Simulation summary

- yttrium nickel iridium boride YNiIr2B2 in Cmmm: r2SCAN nearest neighbours (Ni–B) 2.11 Å, nearest neighbours (Ir–B) 2.24 Å, nearest neighbours (Y–B) 3.00 Å
- rubidium chromium plutonium telluride Rb3CrPu2Te6 in C2/m: r2SCAN+rVV10 nearest neighbours (Cr–Te) 2.86 Å, nearest neighbours (Pu–Te) 3.13 Å, nearest neighbours (Rb–Te) 3.57 Å
- Li2MgPd2Sn2 intermetallic in R-3m: r2SCAN nearest neighbours (Li–Pd) 2.66 Å, nearest neighbours (Pd–Sn) 2.72 Å, nearest neighbours (Mg–Pd) 2.83 Å
- barium calcium lead fluoride Ba2CaPbF8 in I4/mmm: r2SCAN nearest neighbours (Ca–F) 2.43 Å, nearest neighbours (Pb–F) 2.58 Å, nearest neighbours (Ba–F) 2.64 Å
- C2H9Cl2NNiO4 in P2_1: r2SCAN+U+rVV10 nearest neighbours (H–O) 0.97 Å, nearest neighbours (N–H) 1.03 Å, nearest neighbours (H–C) 1.09 Å, nearest neighbours (C–O) 1.26 Å, nearest neighbours (Ni–O) 2.04 Å, nearest neighbours (H–Cl) 2.12 Å
- Ta5Mo4 intermetallic in I4/mmm: r2SCAN nearest neighbours (Mo–Mo) 2.75 Å, nearest neighbours (Ta–Mo) 2.75 Å
- La6Zn5Sn intermetallic in Cmmm: r2SCAN nearest neighbours (La–Zn) 3.19 Å, nearest neighbours (La–Sn) 3.32 Å
- copper niobium vanadium selenide Cu15Nb2V3Se20 in P-42m: r2SCAN nearest neighbours (V–Se) 2.35 Å, nearest neighbours (Cu–Se) 2.40 Å, nearest neighbours (Nb–Se) 2.45 Å
- strontium nickel germanide SrNiGe2 in Cmcm: r2SCAN nearest neighbours (Ni–Ge) 2.38 Å, nearest neighbours (Sr–Ge) 3.22 Å
- ytterbium uranium telluride YbUTe4 in Imm2: r2SCAN+rVV10 nearest neighbours (Te–Te) 2.99 Å, nearest neighbours (Yb–Te) 3.04 Å, nearest neighbours (U–Te) 3.06 Å
- Hf4TaZn3 intermetallic in P4/mmm: r2SCAN nearest neighbours (Hf–Zn) 2.85 Å, nearest neighbours (Hf–Ta) 2.96 Å
- Cs2Pa3IrO12 in C2/m: r2SCAN nearest neighbours (Ir–O) 1.86 Å, nearest neighbours (Pa–O) 2.12 Å, nearest neighbours (Cs–O) 3.25 Å
- calcium telluride CaTe2 in I4/mcm: r2SCAN+rVV10 nearest neighbours (Te–Te) 2.79 Å, nearest neighbours (Ca–Te) 3.29 Å
- Rb3Np(PO4)2 in P-3m1: r2SCAN+U nearest neighbours (P–O) 1.51 Å, nearest neighbours (Np–O) 2.37 Å, nearest neighbours (Rb–O) 2.70 Å
- magnesium rhodium palladium carbide MgRh2PdC in P4/mmm: r2SCAN nearest neighbours (Rh–C) 2.01 Å, nearest neighbours (Pd–C) 2.08 Å, nearest neighbours (Mg–Pd) 2.84 Å
- Sc5Zr4Zn intermetallic in P4/mmm: r2SCAN nearest neighbours (Sc–Zn) 2.90 Å, nearest neighbours (Sc–Zr) 3.20 Å, nearest neighbours (Sc–Sc) 3.22 Å
- NH4InCl4 in I4_1/a: r2SCAN+rVV10 nearest neighbours (N–H) 1.03 Å, nearest neighbours (H–Cl) 2.31 Å, nearest neighbours (In–Cl) 2.39 Å
- thallium cadmium fluoride Tl6CdF8 in R-3: r2SCAN nearest neighbours (Cd–F) 2.24 Å, nearest neighbours (Tl–F) 2.45 Å
- FrAgPS3 in C2/m: r2SCAN+rVV10 nearest neighbours (P–S) 1.99 Å, nearest neighbours (Ag–S) 2.36 Å, nearest neighbours (Fr–S) 3.63 Å
- Eu2Co2O2SeS in P3m1: r2SCAN nearest neighbours (Co–O) 1.87 Å, nearest neighbours (Eu–O) 2.34 Å, nearest neighbours (Co–S) 2.36 Å, nearest neighbours (Co–Se) 2.42 Å
- RbSi2O4(OH) in Pna2_1: r2SCAN nearest neighbours (H–O) 1.07 Å, nearest neighbours (Si–O) 1.58 Å, nearest neighbours (Rb–O) 2.91 Å
- rubidium cobalt neptunium sulfide RbCoNpS3 in P2_1/m: r2SCAN+rVV10 nearest neighbours (Co–S) 2.28 Å, nearest neighbours (Np–S) 2.69 Å, nearest neighbours (Rb–S) 3.34 Å
- Fe3Co2Ir in Cmmm: r2SCAN nearest neighbours (Fe–Co) 2.44 Å, nearest neighbours (Fe–Ir) 2.54 Å
- Cs6ScS4 in P63mc: r2SCAN+rVV10 nearest neighbours (Sc–S) 2.46 Å, nearest neighbours (Cs–S) 3.52 Å